Relaxed structures from a DFT study of these cases:
- a 2-atom Zn cluster on Co(0001)
- a single Zn adatom on Co(0001)
- a 3-atom Zn cluster on Co(0001)
- a 4-atom Zn cluster on Co(0001)
- a 5-atom Zn cluster on Co(0001)
- a 6-atom Zn cluster on Co(0001)

They can include metastable forms and reference structures, such as a clean host or a free molecule. Learned potentials proposed many of the starting structures, and made any amorphous part.

A slab (Co64Zn, net moment 111.1 μB), relaxed in RPBE with the first 32 atoms held:
65
Lattice="10.0624 0 0 5.0312 8.7143 0 0 0 25.014" pbc="T T F"
Co 0 0 2.042
Co 2.516 0 2.042
Co 5.031 0 2.042
Co 7.547 0 2.042
Co 1.258 2.179 2.042
Co 3.773 2.179 2.042
Co 6.289 2.179 2.042
Co 8.804 2.179 2.042
Co 2.516 4.357 2.042
Co 5.031 4.357 2.042
Co 7.547 4.357 2.042
Co 10.062 4.357 2.042
Co 3.773 6.536 2.042
Co 6.289 6.536 2.042
Co 8.804 6.536 2.042
Co 11.32 6.536 2.042
Co 2.516 1.452 4.087
Co 5.031 1.452 4.087
Co 7.547 1.452 4.087
Co 10.062 1.452 4.087
Co 3.773 3.631 4.087
Co 6.289 3.631 4.087
Co 8.804 3.631 4.087
Co 11.32 3.631 4.087
Co 5.031 5.81 4.087
Co 7.547 5.81 4.087
Co 10.062 5.81 4.087
Co 12.578 5.81 4.087
Co 6.289 7.988 4.087
Co 8.804 7.988 4.087
Co 11.32 7.988 4.087
Co 13.836 7.988 4.087
Co 2.514 -0.001 6.177
Co 1.26 2.178 6.177
Co 3.774 2.181 6.177
Co 6.288 2.178 6.176
Co 8.805 2.178 6.173
Co 2.518 4.357 6.179
Co 5.029 4.357 6.178
Co 7.546 4.358 6.173
Co 10.063 4.358 6.173
Co 3.774 6.536 6.173
Co 6.289 6.538 6.179
Co 8.805 6.538 6.177
Co 11.321 6.538 6.179
Co 5.033 8.713 6.179
Co 10.065 8.713 6.177
Co 12.577 8.713 6.178
Co 2.5 1.462 8.149
Co 5.048 1.462 8.149
Co 7.549 1.452 8.136
Co 10.06 1.453 8.136
Co 3.773 3.623 8.147
Co 6.29 3.633 8.136
Co 8.805 3.631 8.132
Co 11.319 3.633 8.136
Co 5.031 5.81 8.13
Co 7.546 5.808 8.136
Co 10.063 5.808 8.136
Co 12.578 5.81 8.13
Co 6.296 7.992 8.147
Co 8.805 7.97 8.149
Co 11.313 7.992 8.147
Co 13.836 7.988 8.13
Zn 3.776 0.728 10.189

A slab (Co64Zn, net moment 111.1 μB), relaxed in RPBE with the first 32 atoms held:
65
Lattice="10.0624 0 0 5.0312 8.7143 0 0 0 25.014" pbc="T T F"
Co 0 0 2.042
Co 2.516 0 2.042
Co 5.031 0 2.042
Co 7.547 0 2.042
Co 1.258 2.179 2.042
Co 3.773 2.179 2.042
Co 6.289 2.179 2.042
Co 8.804 2.179 2.042
Co 2.516 4.357 2.042
Co 5.031 4.357 2.042
Co 7.547 4.357 2.042
Co 10.062 4.357 2.042
Co 3.773 6.536 2.042
Co 6.289 6.536 2.042
Co 8.804 6.536 2.042
Co 11.32 6.536 2.042
Co 2.516 1.452 4.087
Co 5.031 1.452 4.087
Co 7.547 1.452 4.087
Co 10.062 1.452 4.087
Co 3.773 3.631 4.087
Co 6.289 3.631 4.087
Co 8.804 3.631 4.087
Co 11.32 3.631 4.087
Co 5.031 5.81 4.087
Co 7.547 5.81 4.087
Co 10.062 5.81 4.087
Co 12.578 5.81 4.087
Co 6.289 7.988 4.087
Co 8.804 7.988 4.087
Co 11.32 7.988 4.087
Co 13.836 7.988 4.087
Co 0 0 6.172
Co 2.516 -0.001 6.176
Co 5.032 0 6.172
Co 7.547 0.003 6.18
Co 1.257 2.179 6.176
Co 3.775 2.179 6.176
Co 6.29 2.179 6.177
Co 8.805 2.179 6.177
Co 2.516 4.358 6.172
Co 5.031 4.358 6.177
Co 7.547 4.358 6.178
Co 10.063 4.357 6.177
Co 3.776 6.535 6.18
Co 6.289 6.536 6.177
Co 8.805 6.536 6.177
Co 11.318 6.535 6.179
Co 2.516 1.453 8.129
Co 5.032 1.452 8.132
Co 10.063 1.452 8.133
Co 3.773 3.631 8.133
Co 6.277 3.624 8.145
Co 8.817 3.624 8.146
Co 11.321 3.631 8.132
Co 7.547 5.824 8.146
Co 12.578 5.81 8.135
Co 6.289 7.988 8.133
Co 8.805 7.989 8.133
Co 11.32 7.988 8.135
Co 13.836 7.988 8.135
Co 7.547 1.459 8.152
Co 5.037 5.806 8.152
Co 10.057 5.806 8.152
Zn 7.547 4.356 10.196

A slab (Co64Zn, net moment 117.1 μB), relaxed in r2SCAN+rVV10 with the first 32 atoms held:
65
Lattice="9.8556 0 0 4.9278 8.5352 0 0 0 24.5" pbc="T T F"
Co 0 0 2
Co 2.464 0 2
Co 4.928 0 2
Co 7.392 0 2
Co 1.232 2.134 2
Co 3.695 2.134 2
Co 6.16 2.134 2
Co 8.623 2.134 2
Co 2.464 4.268 2
Co 4.928 4.268 2
Co 7.392 4.268 2
Co 9.855 4.268 2
Co 3.695 6.402 2
Co 6.16 6.402 2
Co 8.623 6.402 2
Co 11.087 6.402 2
Co 2.464 1.422 4.003
Co 4.928 1.422 4.003
Co 7.392 1.422 4.003
Co 9.855 1.422 4.003
Co 3.695 3.556 4.003
Co 6.16 3.556 4.003
Co 8.623 3.556 4.003
Co 11.087 3.556 4.003
Co 4.928 5.691 4.003
Co 7.392 5.691 4.003
Co 9.855 5.691 4.003
Co 12.32 5.691 4.003
Co 6.16 7.824 4.003
Co 8.623 7.824 4.003
Co 11.087 7.824 4.003
Co 13.552 7.824 4.003
Co 2.463 -0.001 6.074
Co 4.929 0 6.074
Co 3.696 2.135 6.074
Co 6.164 2.136 6.069
Co 8.624 2.133 6.069
Co 11.084 2.136 6.069
Co 2.466 4.267 6.074
Co 4.926 4.266 6.074
Co 7.391 4.268 6.069
Co 9.856 4.268 6.069
Co 3.696 6.402 6.065
Co 6.16 6.404 6.074
Co 8.624 6.397 6.069
Co 11.088 6.404 6.074
Co 4.93 8.534 6.074
Co 12.318 8.534 6.074
Co 2.443 1.435 8.008
Co 4.95 1.435 8.007
Co 7.391 1.422 7.996
Co 9.857 1.422 7.996
Co 3.696 3.545 8.017
Co 6.159 3.556 7.996
Co 8.624 3.557 7.994
Co 11.089 3.557 7.996
Co 4.928 5.69 7.989
Co 7.391 5.691 7.996
Co 9.856 5.691 7.996
Co 12.32 5.69 7.989
Co 6.17 7.83 8.017
Co 8.624 7.799 8.008
Co 11.077 7.83 8.017
Co 13.552 7.824 7.989
Zn 3.696 0.712 9.963

A slab (Co64Zn2, net moment 111.3 μB), relaxed in RPBE with the first 32 atoms held:
66
Lattice="10.0624 0 0 5.0312 8.7143 0 0 0 25.014" pbc="T T F"
Co 0 0 2.042
Co 2.516 0 2.042
Co 5.031 0 2.042
Co 7.547 0 2.042
Co 1.258 2.179 2.042
Co 3.773 2.179 2.042
Co 6.289 2.179 2.042
Co 8.804 2.179 2.042
Co 2.516 4.357 2.042
Co 5.031 4.357 2.042
Co 7.547 4.357 2.042
Co 10.062 4.357 2.042
Co 3.773 6.536 2.042
Co 6.289 6.536 2.042
Co 8.804 6.536 2.042
Co 11.32 6.536 2.042
Co 2.516 1.452 4.087
Co 5.031 1.452 4.087
Co 7.547 1.452 4.087
Co 10.062 1.452 4.087
Co 3.773 3.631 4.087
Co 6.289 3.631 4.087
Co 8.804 3.631 4.087
Co 11.32 3.631 4.087
Co 5.031 5.81 4.087
Co 7.547 5.81 4.087
Co 10.062 5.81 4.087
Co 12.578 5.81 4.087
Co 6.289 7.988 4.087
Co 8.804 7.988 4.087
Co 11.32 7.988 4.087
Co 13.836 7.988 4.087
Co 7.545 -0.001 6.172
Co 3.772 2.179 6.175
Co 6.282 2.174 6.18
Co 8.807 2.178 6.173
Co 11.318 2.179 6.171
Co 2.517 4.358 6.176
Co 5.029 4.357 6.171
Co 7.547 4.358 6.172
Co 10.059 4.355 6.175
Co 3.773 6.536 6.167
Co 6.287 6.537 6.176
Co 8.803 6.532 6.169
Co 11.321 6.537 6.178
Co 5.032 8.712 6.177
Co 7.542 8.713 6.169
Co 10.061 8.713 6.174
Co 2.492 1.454 8.141
Co 7.572 1.458 8.146
Co 10.066 1.452 8.138
Co 3.777 3.629 8.145
Co 6.304 3.65 8.145
Co 11.318 3.636 8.134
Co 5.032 5.809 8.13
Co 7.548 5.807 8.136
Co 10.063 5.811 8.136
Co 12.581 5.811 8.132
Co 8.792 7.961 8.133
Co 11.319 7.992 8.147
Co 13.835 7.991 8.13
Co 5.031 1.451 8.164
Co 8.802 3.628 8.155
Co 6.295 7.99 8.151
Zn 3.794 0.688 10.193
Zn 6.234 2.151 10.207

A slab (Co64Zn2, net moment 111.3 μB), relaxed in RPBE with the first 32 atoms held:
66
Lattice="10.0624 0 0 5.0312 8.7143 0 0 0 25.014" pbc="T T F"
Co 0 0 2.042
Co 2.516 0 2.042
Co 5.031 0 2.042
Co 7.547 0 2.042
Co 1.258 2.179 2.042
Co 3.773 2.179 2.042
Co 6.289 2.179 2.042
Co 8.804 2.179 2.042
Co 2.516 4.357 2.042
Co 5.031 4.357 2.042
Co 7.547 4.357 2.042
Co 10.062 4.357 2.042
Co 3.773 6.536 2.042
Co 6.289 6.536 2.042
Co 8.804 6.536 2.042
Co 11.32 6.536 2.042
Co 2.516 1.452 4.087
Co 5.031 1.452 4.087
Co 7.547 1.452 4.087
Co 10.062 1.452 4.087
Co 3.773 3.631 4.087
Co 6.289 3.631 4.087
Co 8.804 3.631 4.087
Co 11.32 3.631 4.087
Co 5.031 5.81 4.087
Co 7.547 5.81 4.087
Co 10.062 5.81 4.087
Co 12.578 5.81 4.087
Co 6.289 7.988 4.087
Co 8.804 7.988 4.087
Co 11.32 7.988 4.087
Co 13.836 7.988 4.087
Co 5.03 0 6.174
Co 3.768 2.175 6.182
Co 6.292 2.179 6.175
Co 8.803 2.179 6.174
Co 11.319 2.179 6.179
Co 2.515 4.357 6.174
Co 5.033 4.359 6.175
Co 7.544 4.356 6.179
Co 10.065 4.358 6.181
Co 6.288 6.534 6.174
Co 8.806 6.537 6.181
Co 11.32 6.536 6.17
Co 13.834 6.538 6.179
Co 7.546 8.713 6.179
Co 12.579 8.712 6.179
Co 15.09 8.713 6.174
Co 5.058 1.458 8.144
Co 7.546 1.453 8.137
Co 10.038 1.453 8.14
Co 8.806 3.632 8.138
Co 11.325 3.629 8.147
Co 3.791 3.651 8.144
Co 5.031 5.809 8.137
Co 7.548 5.811 8.138
Co 10.065 5.811 8.133
Co 12.579 5.808 8.131
Co 6.277 7.966 8.14
Co 8.805 7.993 8.147
Co 11.32 7.99 8.13
Co 2.519 1.454 8.163
Co 6.288 3.63 8.157
Co 13.84 7.991 8.15
Zn 1.284 0.741 10.196
Zn 3.735 2.157 10.206

A slab (Co64Zn2, net moment 111.1 μB), relaxed in RPBE with the first 32 atoms held:
66
Lattice="10.0624 0 0 5.0312 8.7143 0 0 0 25.014" pbc="T T F"
Co 0 0 2.042
Co 2.516 0 2.042
Co 5.031 0 2.042
Co 7.547 0 2.042
Co 1.258 2.179 2.042
Co 3.773 2.179 2.042
Co 6.289 2.179 2.042
Co 8.804 2.179 2.042
Co 2.516 4.357 2.042
Co 5.031 4.357 2.042
Co 7.547 4.357 2.042
Co 10.062 4.357 2.042
Co 3.773 6.536 2.042
Co 6.289 6.536 2.042
Co 8.804 6.536 2.042
Co 11.32 6.536 2.042
Co 2.516 1.452 4.087
Co 5.031 1.452 4.087
Co 7.547 1.452 4.087
Co 10.062 1.452 4.087
Co 3.773 3.631 4.087
Co 6.289 3.631 4.087
Co 8.804 3.631 4.087
Co 11.32 3.631 4.087
Co 5.031 5.81 4.087
Co 7.547 5.81 4.087
Co 10.062 5.81 4.087
Co 12.578 5.81 4.087
Co 6.289 7.988 4.087
Co 8.804 7.988 4.087
Co 11.32 7.988 4.087
Co 13.836 7.988 4.087
Co 2.514 -0.001 6.176
Co 5.034 -0.001 6.176
Co 1.26 2.178 6.176
Co 3.774 2.181 6.176
Co 6.288 2.178 6.176
Co 8.805 2.178 6.174
Co 2.518 4.357 6.179
Co 5.029 4.357 6.179
Co 7.546 4.358 6.174
Co 10.064 4.358 6.174
Co 3.774 6.536 6.174
Co 6.289 6.538 6.179
Co 8.805 6.538 6.177
Co 11.322 6.538 6.179
Co 5.033 8.713 6.179
Co 12.577 8.713 6.179
Co 2.502 1.46 8.149
Co 5.045 1.46 8.149
Co 7.547 1.453 8.137
Co 10.062 1.453 8.137
Co 3.773 3.621 8.149
Co 6.289 3.631 8.137
Co 8.805 3.631 8.134
Co 11.32 3.631 8.137
Co 5.032 5.81 8.131
Co 7.547 5.809 8.137
Co 10.062 5.809 8.137
Co 12.578 5.81 8.131
Co 6.298 7.993 8.149
Co 8.805 7.973 8.149
Co 11.311 7.993 8.149
Co 13.836 7.989 8.131
Zn 3.776 0.728 10.187
Zn 3.771 0.735 12.827

A slab (Co64Zn2, net moment 111.1 μB), relaxed in RPBE with the first 32 atoms held:
66
Lattice="10.0624 0 0 5.0312 8.7143 0 0 0 25.014" pbc="T T F"
Co 0 0 2.042
Co 2.516 0 2.042
Co 5.031 0 2.042
Co 7.547 0 2.042
Co 1.258 2.179 2.042
Co 3.773 2.179 2.042
Co 6.289 2.179 2.042
Co 8.804 2.179 2.042
Co 2.516 4.357 2.042
Co 5.031 4.357 2.042
Co 7.547 4.357 2.042
Co 10.062 4.357 2.042
Co 3.773 6.536 2.042
Co 6.289 6.536 2.042
Co 8.804 6.536 2.042
Co 11.32 6.536 2.042
Co 2.516 1.452 4.087
Co 5.031 1.452 4.087
Co 7.547 1.452 4.087
Co 10.062 1.452 4.087
Co 3.773 3.631 4.087
Co 6.289 3.631 4.087
Co 8.804 3.631 4.087
Co 11.32 3.631 4.087
Co 5.031 5.81 4.087
Co 7.547 5.81 4.087
Co 10.062 5.81 4.087
Co 12.578 5.81 4.087
Co 6.289 7.988 4.087
Co 8.804 7.988 4.087
Co 11.32 7.988 4.087
Co 13.836 7.988 4.087
Co 0.002 -0.001 6.172
Co 7.545 -0.001 6.172
Co 3.773 2.178 6.17
Co 6.29 2.179 6.172
Co 8.805 2.181 6.172
Co 11.319 2.179 6.173
Co 5.032 4.359 6.17
Co 7.549 4.358 6.175
Co 10.06 4.358 6.175
Co 12.577 4.359 6.171
Co 6.29 6.538 6.176
Co 8.805 6.536 6.17
Co 11.319 6.538 6.175
Co 13.836 6.538 6.173
Co 7.545 8.713 6.176
Co 10.063 8.713 6.175
Co 2.515 1.454 8.137
Co 5.03 1.453 8.135
Co 7.531 1.462 8.148
Co 10.076 1.46 8.149
Co 3.773 3.632 8.133
Co 6.288 3.633 8.135
Co 8.805 3.622 8.148
Co 11.32 3.631 8.137
Co 5.03 5.81 8.137
Co 7.546 5.81 8.131
Co 10.062 5.81 8.13
Co 12.578 5.81 8.137
Co 6.28 7.994 8.149
Co 8.804 7.989 8.131
Co 11.329 7.994 8.148
Co 13.836 7.974 8.149
Zn 8.796 0.73 10.184
Zn 8.964 0.62 12.834

A slab (Co64Zn2, net moment 116.6 μB), relaxed in r2SCAN+rVV10 with the first 32 atoms held:
66
Lattice="9.8556 0 0 4.9278 8.5352 0 0 0 24.5" pbc="T T F"
Co 0 0 2
Co 2.464 0 2
Co 4.928 0 2
Co 7.392 0 2
Co 1.232 2.134 2
Co 3.695 2.134 2
Co 6.16 2.134 2
Co 8.623 2.134 2
Co 2.464 4.268 2
Co 4.928 4.268 2
Co 7.392 4.268 2
Co 9.855 4.268 2
Co 3.695 6.402 2
Co 6.16 6.402 2
Co 8.623 6.402 2
Co 11.087 6.402 2
Co 2.464 1.422 4.003
Co 4.928 1.422 4.003
Co 7.392 1.422 4.003
Co 9.855 1.422 4.003
Co 3.695 3.556 4.003
Co 6.16 3.556 4.003
Co 8.623 3.556 4.003
Co 11.087 3.556 4.003
Co 4.928 5.691 4.003
Co 7.392 5.691 4.003
Co 9.855 5.691 4.003
Co 12.32 5.691 4.003
Co 6.16 7.824 4.003
Co 8.623 7.824 4.003
Co 11.087 7.824 4.003
Co 13.552 7.824 4.003
Co 3.691 2.131 6.072
Co 6.162 2.135 6.071
Co 8.614 2.136 6.066
Co 11.085 2.133 6.075
Co 4.929 4.269 6.071
Co 7.387 4.265 6.076
Co 9.855 4.267 6.074
Co 12.315 4.267 6.066
Co 6.157 6.392 6.066
Co 8.623 6.401 6.075
Co 11.084 6.4 6.062
Co 13.547 6.402 6.073
Co 7.39 8.533 6.075
Co 9.853 8.532 6.066
Co 12.318 8.531 6.073
Co 14.777 8.532 6.067
Co 2.459 1.42 8.016
Co 4.95 1.425 8.002
Co 7.387 1.419 7.997
Co 9.819 1.426 7.997
Co 11.091 3.544 8.013
Co 3.709 3.574 8.002
Co 6.15 3.551 8.021
Co 8.621 3.553 7.997
Co 4.923 5.688 7.997
Co 7.388 5.69 7.997
Co 9.855 5.69 7.99
Co 12.318 5.681 7.984
Co 6.144 7.791 7.997
Co 8.615 7.833 8.014
Co 11.078 7.827 7.984
Co 13.556 7.827 8.015
Zn 1.26 0.728 9.966
Zn 3.629 2.095 9.986

A slab (Co64Zn2, net moment 116.9 μB), relaxed in r2SCAN+rVV10 with the first 32 atoms held:
66
Lattice="9.8556 0 0 4.9278 8.5352 0 0 0 24.5" pbc="T T F"
Co 0 0 2
Co 2.464 0 2
Co 4.928 0 2
Co 7.392 0 2
Co 1.232 2.134 2
Co 3.695 2.134 2
Co 6.16 2.134 2
Co 8.623 2.134 2
Co 2.464 4.268 2
Co 4.928 4.268 2
Co 7.392 4.268 2
Co 9.855 4.268 2
Co 3.695 6.402 2
Co 6.16 6.402 2
Co 8.623 6.402 2
Co 11.087 6.402 2
Co 2.464 1.422 4.003
Co 4.928 1.422 4.003
Co 7.392 1.422 4.003
Co 9.855 1.422 4.003
Co 3.695 3.556 4.003
Co 6.16 3.556 4.003
Co 8.623 3.556 4.003
Co 11.087 3.556 4.003
Co 4.928 5.691 4.003
Co 7.392 5.691 4.003
Co 9.855 5.691 4.003
Co 12.32 5.691 4.003
Co 6.16 7.824 4.003
Co 8.623 7.824 4.003
Co 11.087 7.824 4.003
Co 13.552 7.824 4.003
Co 2.463 -0.001 6.071
Co 4.93 -0.001 6.071
Co 3.696 2.136 6.071
Co 6.165 2.137 6.068
Co 8.624 2.133 6.071
Co 11.083 2.137 6.068
Co 2.466 4.267 6.074
Co 4.926 4.267 6.074
Co 7.391 4.268 6.071
Co 9.857 4.268 6.071
Co 3.696 6.402 6.066
Co 6.16 6.404 6.074
Co 8.624 6.396 6.069
Co 11.088 6.404 6.074
Co 4.93 8.534 6.074
Co 12.318 8.534 6.074
Co 2.444 1.434 8.006
Co 4.948 1.434 8.005
Co 7.389 1.422 7.998
Co 9.858 1.422 7.998
Co 3.696 3.542 8.018
Co 6.158 3.555 7.998
Co 8.624 3.557 7.996
Co 11.09 3.555 7.998
Co 4.929 5.69 7.989
Co 7.393 5.693 7.998
Co 9.855 5.693 7.998
Co 12.319 5.69 7.989
Co 6.173 7.831 8.018
Co 8.624 7.801 8.006
Co 11.075 7.832 8.018
Co 13.552 7.826 7.989
Zn 3.697 0.712 9.956
Zn 3.701 0.712 12.434

A slab (Co64Zn3, net moment 111.2 μB), relaxed in RPBE with the first 32 atoms held:
67
Lattice="10.0624 0 0 5.0312 8.7143 0 0 0 25.014" pbc="T T F"
Co 0 0 2.042
Co 2.516 0 2.042
Co 5.031 0 2.042
Co 7.547 0 2.042
Co 1.258 2.179 2.042
Co 3.773 2.179 2.042
Co 6.289 2.179 2.042
Co 8.804 2.179 2.042
Co 2.516 4.357 2.042
Co 5.031 4.357 2.042
Co 7.547 4.357 2.042
Co 10.062 4.357 2.042
Co 3.773 6.536 2.042
Co 6.289 6.536 2.042
Co 8.804 6.536 2.042
Co 11.32 6.536 2.042
Co 2.516 1.452 4.087
Co 5.031 1.452 4.087
Co 7.547 1.452 4.087
Co 10.062 1.452 4.087
Co 3.773 3.631 4.087
Co 6.289 3.631 4.087
Co 8.804 3.631 4.087
Co 11.32 3.631 4.087
Co 5.031 5.81 4.087
Co 7.547 5.81 4.087
Co 10.062 5.81 4.087
Co 12.578 5.81 4.087
Co 6.289 7.988 4.087
Co 8.804 7.988 4.087
Co 11.32 7.988 4.087
Co 13.836 7.988 4.087
Co 2.52 0 6.17
Co 5.032 0.003 6.162
Co 7.544 0 6.17
Co 3.772 2.181 6.172
Co 6.292 2.181 6.172
Co 8.807 2.177 6.177
Co 11.318 2.177 6.177
Co 2.515 4.355 6.169
Co 5.032 4.359 6.176
Co 7.549 4.354 6.168
Co 10.063 4.362 6.18
Co 3.774 6.533 6.172
Co 6.29 6.533 6.171
Co 8.81 6.531 6.17
Co 11.316 6.53 6.171
Co 5.032 8.707 6.186
Co 2.523 1.455 8.143
Co 5.032 1.454 8.132
Co 7.538 1.455 8.144
Co 3.774 3.636 8.131
Co 6.291 3.638 8.132
Co 8.809 3.627 8.134
Co 11.318 3.628 8.133
Co 5.031 5.815 8.139
Co 7.563 5.786 8.132
Co 12.562 5.79 8.136
Co 8.834 7.992 8.133
Co 11.29 7.991 8.132
Co 10.064 1.454 8.163
Co 10.062 5.819 8.179
Co 6.311 8.006 8.157
Co 13.815 8.008 8.157
Zn 7.578 7.286 10.187
Zn 12.544 7.321 10.19
Zn 5.033 8.134 10.28

A slab (Co64Zn3, net moment 111.2 μB), relaxed in RPBE with the first 32 atoms held:
67
Lattice="10.0624 0 0 5.0312 8.7143 0 0 0 25.014" pbc="T T F"
Co 0 0 2.042
Co 2.516 0 2.042
Co 5.031 0 2.042
Co 7.547 0 2.042
Co 1.258 2.179 2.042
Co 3.773 2.179 2.042
Co 6.289 2.179 2.042
Co 8.804 2.179 2.042
Co 2.516 4.357 2.042
Co 5.031 4.357 2.042
Co 7.547 4.357 2.042
Co 10.062 4.357 2.042
Co 3.773 6.536 2.042
Co 6.289 6.536 2.042
Co 8.804 6.536 2.042
Co 11.32 6.536 2.042
Co 2.516 1.452 4.087
Co 5.031 1.452 4.087
Co 7.547 1.452 4.087
Co 10.062 1.452 4.087
Co 3.773 3.631 4.087
Co 6.289 3.631 4.087
Co 8.804 3.631 4.087
Co 11.32 3.631 4.087
Co 5.031 5.81 4.087
Co 7.547 5.81 4.087
Co 10.062 5.81 4.087
Co 12.578 5.81 4.087
Co 6.289 7.988 4.087
Co 8.804 7.988 4.087
Co 11.32 7.988 4.087
Co 13.836 7.988 4.087
Co 5.033 0 6.176
Co 7.547 0.005 6.161
Co 10.061 0 6.176
Co 1.26 2.178 6.178
Co 3.772 2.178 6.178
Co 6.287 2.181 6.175
Co 8.806 2.181 6.174
Co 5.029 4.356 6.175
Co 7.547 4.36 6.18
Co 10.065 4.356 6.175
Co 12.578 4.362 6.183
Co 3.769 6.53 6.176
Co 6.289 6.532 6.178
Co 8.805 6.532 6.178
Co 11.325 6.53 6.176
Co 7.547 8.707 6.192
Co 5.04 1.455 8.144
Co 7.546 1.454 8.133
Co 10.054 1.454 8.143
Co 3.769 3.627 8.135
Co 6.287 3.635 8.13
Co 8.804 3.634 8.13
Co 11.322 3.628 8.135
Co 5.017 5.795 8.138
Co 7.547 5.813 8.142
Co 10.076 5.795 8.14
Co 11.353 7.994 8.131
Co 13.802 7.994 8.132
Co 2.515 1.457 8.156
Co 12.578 5.821 8.18
Co 6.271 8.002 8.165
Co 8.821 8.003 8.165
Zn 4.953 7.374 10.196
Zn 10.142 7.387 10.198
Zn 7.546 7.904 10.298

A slab (Co64Zn3, net moment 111 μB), relaxed in RPBE with the first 32 atoms held:
67
Lattice="10.0624 0 0 5.0312 8.7143 0 0 0 25.014" pbc="T T F"
Co 0 0 2.042
Co 2.516 0 2.042
Co 5.031 0 2.042
Co 7.547 0 2.042
Co 1.258 2.179 2.042
Co 3.773 2.179 2.042
Co 6.289 2.179 2.042
Co 8.804 2.179 2.042
Co 2.516 4.357 2.042
Co 5.031 4.357 2.042
Co 7.547 4.357 2.042
Co 10.062 4.357 2.042
Co 3.773 6.536 2.042
Co 6.289 6.536 2.042
Co 8.804 6.536 2.042
Co 11.32 6.536 2.042
Co 2.516 1.452 4.087
Co 5.031 1.452 4.087
Co 7.547 1.452 4.087
Co 10.062 1.452 4.087
Co 3.773 3.631 4.087
Co 6.289 3.631 4.087
Co 8.804 3.631 4.087
Co 11.32 3.631 4.087
Co 5.031 5.81 4.087
Co 7.547 5.81 4.087
Co 10.062 5.81 4.087
Co 12.578 5.81 4.087
Co 6.289 7.988 4.087
Co 8.804 7.988 4.087
Co 11.32 7.988 4.087
Co 13.836 7.988 4.087
Co 2.515 0.001 6.175
Co 5.032 0.001 6.175
Co 7.547 -0.001 6.174
Co 1.259 2.18 6.174
Co 3.774 2.179 6.171
Co 6.289 2.18 6.174
Co 8.805 2.179 6.174
Co 5.034 4.356 6.179
Co 7.546 4.358 6.174
Co 10.064 4.358 6.174
Co 12.576 4.356 6.179
Co 6.289 6.536 6.172
Co 8.805 6.535 6.175
Co 11.321 6.536 6.171
Co 13.836 6.539 6.18
Co 5.032 8.713 6.174
Co 7.537 1.447 8.145
Co 10.073 1.447 8.143
Co 2.514 1.453 8.134
Co 5.033 1.453 8.134
Co 3.774 3.631 8.136
Co 8.805 3.643 8.143
Co 5.031 5.81 8.137
Co 7.547 5.808 8.134
Co 10.062 5.808 8.134
Co 12.578 5.81 8.137
Co 6.288 7.989 8.134
Co 8.805 7.988 8.13
Co 11.322 7.989 8.134
Co 6.297 3.627 8.153
Co 11.312 3.626 8.153
Co 13.836 7.998 8.154
Zn 8.806 2.177 10.192
Zn 8.863 2.275 12.758
Zn 8.996 2.515 15.607

A slab (Co64Zn3, net moment 116.2 μB), relaxed in r2SCAN+rVV10 with the first 32 atoms held:
67
Lattice="9.8556 0 0 4.9278 8.5352 0 0 0 24.5" pbc="T T F"
Co 0 0 2
Co 2.464 0 2
Co 4.928 0 2
Co 7.392 0 2
Co 1.232 2.134 2
Co 3.695 2.134 2
Co 6.16 2.134 2
Co 8.623 2.134 2
Co 2.464 4.268 2
Co 4.928 4.268 2
Co 7.392 4.268 2
Co 9.855 4.268 2
Co 3.695 6.402 2
Co 6.16 6.402 2
Co 8.623 6.402 2
Co 11.087 6.402 2
Co 2.464 1.422 4.003
Co 4.928 1.422 4.003
Co 7.392 1.422 4.003
Co 9.855 1.422 4.003
Co 3.695 3.556 4.003
Co 6.16 3.556 4.003
Co 8.623 3.556 4.003
Co 11.087 3.556 4.003
Co 4.928 5.691 4.003
Co 7.392 5.691 4.003
Co 9.855 5.691 4.003
Co 12.32 5.691 4.003
Co 6.16 7.824 4.003
Co 8.623 7.824 4.003
Co 11.087 7.824 4.003
Co 13.552 7.824 4.003
Co 7.392 0.005 6.052
Co 1.235 2.128 6.073
Co 3.693 2.127 6.073
Co 6.157 2.132 6.068
Co 8.627 2.132 6.068
Co 2.464 4.268 6.081
Co 4.924 4.257 6.064
Co 7.392 4.267 6.07
Co 9.859 4.257 6.065
Co 3.691 6.391 6.073
Co 6.157 6.397 6.069
Co 8.626 6.397 6.069
Co 11.092 6.391 6.073
Co 4.925 8.531 6.069
Co 7.392 8.527 6.08
Co 9.858 8.531 6.069
Co 2.464 1.414 8.018
Co 4.939 1.413 8.007
Co 7.392 1.414 7.991
Co 9.845 1.413 8.006
Co 3.691 3.542 7.991
Co 11.092 3.543 7.991
Co 6.158 3.555 7.986
Co 8.625 3.555 7.986
Co 4.915 5.663 7.992
Co 7.392 5.691 7.997
Co 9.869 5.665 7.994
Co 6.137 7.833 8.017
Co 8.646 7.833 8.017
Co 11.127 7.826 7.992
Co 13.513 7.826 7.993
Co 12.32 5.697 8.063
Zn 4.882 7.209 9.978
Zn 9.904 7.221 9.98
Zn 7.392 7.699 10.078
